Q: What does r2SCAN meta-GGA give for Al5NiPd4(110) surface [P4/mmm] (t_film = 6.3 Å)?
A: The nearest-neighbor distance averaged over all atoms is 2.549 angstrom, the film thickness measured between the outermost atomic centers is 4.390 angstrom and the shortest nearest-neighbor distance is 2.379 angstrom.

Task: estimate the r2SCAN meta-GGA result for the (010) surface of Cs2BaI4 [C2/m] (10.1 Å film).
Answer: nearest-neighbor distance averaged over all atoms 3.484 angstrom, film thickness measured between the outermost atomic centers 8.036 angstrom and shortest nearest-neighbor distance 3.297 angstrom

Task: estimate the HSE06 hybrid DFT result for Cd6SSe4Te(100) surface [C2] (t_film = 12.9 Å).
Answer: nearest-neighbor distance averaged over all atoms 2.602 angstrom, film thickness measured between the outermost atomic centers 11.26 angstrom and shortest nearest-neighbor distance 2.495 angstrom

Task: estimate the r2SCAN meta-GGA result for the (11-20) surface of CoRhF6 [R-3] (7.4 Å film).
Answer: nearest-neighbor distance averaged over all atoms 1.881 angstrom, film thickness measured between the outermost atomic centers 7.856 angstrom and shortest nearest-neighbor distance 1.722 angstrom

Q: What does r2SCAN meta-GGA give for Ga2In3PSb4(010) surface [Imm2] (t_film = 8.8 Å)?
A: The nearest-neighbor distance averaged over all atoms is 2.670 angstrom, the film thickness measured between the outermost atomic centers is 7.908 angstrom and the shortest nearest-neighbor distance is 2.494 angstrom.

Q: What does DFT (PBEsol) give for FeHfGe(100) surface [P4/nmm] (t_film = 9.6 Å)?
A: The nearest-neighbor distance averaged over all atoms is 2.472 angstrom, the film thickness measured between the outermost atomic centers is 7.894 angstrom and the shortest nearest-neighbor distance is 2.379 angstrom.

Q: What does DFT (PBEsol) give for Ga3InN2As2(11-20) surface [R3m] (t_film = 9.1 Å)?
A: The nearest-neighbor distance averaged over all atoms is 2.157 angstrom, the film thickness measured between the outermost atomic centers is 9.085 angstrom and the shortest nearest-neighbor distance is 1.863 angstrom.

Q: What does r2SCAN meta-GGA give for ScYGe2(010) surface [Pmc2_1] (t_film = 16.7 Å)?
A: The nearest-neighbor distance averaged over all atoms is 2.726 angstrom, the film thickness measured between the outermost atomic centers is 15.52 angstrom and the shortest nearest-neighbor distance is 2.553 angstrom.

Q: What does r2SCAN meta-GGA give for the (100) surface of YTaAl [P4/nmm] (6.1 Å film)?
A: The nearest-neighbor distance averaged over all atoms is 2.810 angstrom, the film thickness measured between the outermost atomic centers is 4.183 angstrom and the shortest nearest-neighbor distance is 2.657 angstrom.

Task: estimate the HSE06+D3 result for a nanosheet of Sn2ZrS4Se2 [C2/m] (number of layers: 2).
Answer: nearest-neighbor distance averaged over all atoms 2.585 angstrom, thickness d from the bottommost to the topmost atom 9.405 angstrom and mean layer spacing 6.236 angstrom

Task: estimate the r2SCAN meta-GGA result for Co2CuSrF8(010) surface [Cmmm] (t_film = 3.6 Å).
Answer: nearest-neighbor distance averaged over all atoms 2.017 angstrom, film thickness measured between the outermost atomic centers 2.499 angstrom and shortest nearest-neighbor distance 1.935 angstrom

Q: What does r2SCAN meta-GGA give for Zn3Mg2SSe4(11-20) surface [R3m] (t_film = 4.0 Å)?
A: The nearest-neighbor distance averaged over all atoms is 2.372 angstrom, the film thickness measured between the outermost atomic centers is 2.663 angstrom and the shortest nearest-neighbor distance is 2.229 angstrom.

Q: What does r2SCAN meta-GGA give for the (110) surface of TiNb [P4/mmm] (9.7 Å film)?
A: The nearest-neighbor distance averaged over all atoms is 2.756 angstrom, the film thickness measured between the outermost atomic centers is 7.392 angstrom and the shortest nearest-neighbor distance is 2.735 angstrom.

Q: What does r2SCAN meta-GGA give for PtW4Ta5(110) surface [P4/mmm] (t_film = 4.6 Å)?
A: The nearest-neighbor distance averaged over all atoms is 2.631 angstrom, the film thickness measured between the outermost atomic centers is 2.200 angstrom and the shortest nearest-neighbor distance is 2.603 angstrom.

Q: What does DFT (PBEsol) give for Zn6Cu2Mn(010) surface [C2/m] (t_film = 5.7 Å) (remark: not the ground state)?
A: The nearest-neighbor distance averaged over all atoms is 2.561 angstrom, the film thickness measured between the outermost atomic centers is 3.841 angstrom and the shortest nearest-neighbor distance is 2.514 angstrom.

Q: What does r2SCAN meta-GGA give for InCuAgSc(110) surface [F-43m] (t_film = 6.9 Å)?
A: The nearest-neighbor distance averaged over all atoms is 2.801 angstrom, the film thickness measured between the outermost atomic centers is 4.945 angstrom and the shortest nearest-neighbor distance is 2.763 angstrom.

Task: estimate the r2SCAN meta-GGA result for Sn2In2Sr3(100) surface [Immm] (t_film = 11.4 Å).
Answer: nearest-neighbor distance averaged over all atoms 3.134 angstrom, film thickness measured between the outermost atomic centers 9.720 angstrom and shortest nearest-neighbor distance 2.735 angstrom

Q: What does DFT (PBEsol) give for a (10-10) film of LaPtPdIn (about 8 Å thick, with Y for the outermost La)?
A: The nearest-neighbor distance averaged over all atoms is 2.717 angstrom, the thickness d from the bottommost to the topmost atom is 6.207 angstrom and the distance from a substituted site to the nearest host atom in the film is 2.738 angstrom.

Q: What does DFT (PBEsol) give for AgTeSe4(110) surface [P2/c] (t_film = 11.9 Å)?
A: The nearest-neighbor distance averaged over all atoms is 2.463 angstrom, the film thickness measured between the outermost atomic centers is 9.557 angstrom and the shortest nearest-neighbor distance is 2.323 angstrom.

Q: What does r2SCAN meta-GGA give for Bi2Sr4O(100) surface [I4mm] (t_film = 5.0 Å)?
A: The nearest-neighbor distance averaged over all atoms is 2.788 angstrom, the film thickness measured between the outermost atomic centers is 4.654 angstrom and the shortest nearest-neighbor distance is 2.379 angstrom.

Q: What does r2SCAN meta-GGA give for the (11-20) surface of δ-Al3Ni2 [P-3m1] (8.0 Å film)?
A: The nearest-neighbor distance averaged over all atoms is 2.397 angstrom, the film thickness measured between the outermost atomic centers is 6.089 angstrom and the shortest nearest-neighbor distance is 2.357 angstrom.

Task: estimate the r2SCAN meta-GGA result for CoMnO4(110) surface [Imma] (t_film = 4.0 Å) (remark: doubtful).
Answer: nearest-neighbor distance averaged over all atoms 1.766 angstrom, film thickness measured between the outermost atomic centers 2.236 angstrom and shortest nearest-neighbor distance 1.745 angstrom

Q: What does DFT (PBEsol) give for the (100) surface of Zr2CSi [Pmn21] (4.8 Å film)?
A: The nearest-neighbor distance averaged over all atoms is 2.212 angstrom, the film thickness measured between the outermost atomic centers is 3.245 angstrom and the shortest nearest-neighbor distance is 1.895 angstrom.

Q: What does r2SCAN meta-GGA give for the (100) surface of Sc3NiC4 [Immm] (3.4 Å film)?
A: The nearest-neighbor distance averaged over all atoms is 1.766 angstrom, the film thickness measured between the outermost atomic centers is 3.511 angstrom and the shortest nearest-neighbor distance is 1.379 angstrom.